Computed values

According to r²SCAN, B4 Co3 Fe4 Ni1 [Amm2, no. 38] has a formation energy per atom of -0.2 eV/atom.
According to PBEsol, Cu4 Ga1 In1 Mn1 Zn1 [P4/mmm, no. 123] has a formation energy per atom of 0.0 eV/atom.
At the PBEsol level, ZrPt5Cu2 [I4/mmm] shows a formation energy per atom of -0.6 eV/atom.
At the vdW-DF2 level, BGa3Al3Sb7 [R3m] (remark: doubtful: it includes the strain energy of another functional's geometry) shows a formation energy per atom of 0.0 eV/atom.
At the SevenNet-0 (machine-learned potential) level, SbGaN2 [R-3m] shows a formation energy per atom of 0.6 eV/atom.
According to rSCAN, Al1 Cu2 Ga1 Se4 [I-4, no. 82] has a formation energy per atom of -0.7 eV/atom.
According to BEEF-vdW, Ba2 Hg1 Ir1 N1 [P4/mmm, no. 123] has a formation energy per atom of -0.5 eV/atom.
According to PBEsol, Co1 Li1 N1 [Pmn21, no. 31] has a formation energy per atom of -0.4 eV/atom.